DFT results

When the (112) surface of VW4 in I4/mmm is calculated with r2SCAN, the work function is 4.41 eV. We ran r2SCAN on ZrThO<sub>4</sub> in C2/c and found that its volume is 13.6 Å³/atom. When Ta<sub>2</sub>LaNaO<sub>7</sub> in Imma is calculated with r2SCAN, the net moment is 0.00 μB/atom. When PbSrSeS in P4/mmm is calculated with r²SCAN+rVV10, the volume is 28.2 Å³/atom. We ran r²SCAN+rVV10 on KIn(CO3)(OH)2 in Cmcm and found that its volume is 12.3 Å³/atom. We ran RPBE on the (110) ordered WGe<sub>0.5</sub>Si<sub>1.5</sub> surface in P4/nmm (slab: large) and found that its adsorption energy of C by RPBE is 1.74 eV, its adsorption energy of O by RPBE is -0.72 eV and its adsorption energy of C less that of O by RPBE is 2.46 eV. We ran r²SCAN+rVV10 on UNF<sub>3</sub> in R-3c and found that its calculated band gap is 1.69 eV. When the (201) Sb<sub>5</sub>Se<sub>5</sub>S<sub>2</sub> surface in C2/m is calculated with r²SCAN+rVV10, the surface energy is 0.21 J/m2. When the (100) ordered Mg<sub>0.5</sub>Zn<sub>0.5</sub>SiN<sub>2</sub> surface in Pc is calculated with r²SCAN+rVV10, the surface energy is 2.43 J/m2. When NiCu<sub>7</sub>O<sub>4</sub> in R-3m is calculated with r2SCAN, the shear modulus is 10 GPa and the Young's modulus is 29 GPa. When Sc<sub>3</sub>CsTe<sub>5</sub> in P2<sub>1</sub>/m is calculated with r²SCAN+rVV10, the density is 5.09 g/cm³ and the cohesive energy is 4.37 eV/atom. When Mg3Ni20Si6 in Fm-3m is calculated with r2SCAN, the bulk modulus is 171 GPa.